Crystal & System & Theory & Remark & ¹⁷⁷Hf isotropic hyperfine parameter a_iso [MHz] & Dipolar ¹⁷⁷Hf hyperfine coupling constant T (A∥ = a_iso + 2T) [MHz] \\
\hline
ferroelectric orthorhombic hafnium(IV) oxide & Vac_{O}-La_{Hf}, charge 0, spin 1/2, on the O site with 3 Hf at a mean 2.10 Å, about C1 symmetry, nucleus: Hf with 6 O at 2.04 to 2.20 Å, with the most spin & r2SCAN on HSE06 geometries & hardly checked against measurements for such a metal; the electron may be partly the host's own; the orbital term is left out, and may be large; the isotropic part lacks core polarization & 168 & 11.3 \\